Simulation summary

CdSbAlS4 in I-4
functional: PBE
calculated band gap: 0.9 eV

TaNiAl₂ in #139
functional: r2SCAN
calculated band gap: 0.0 eV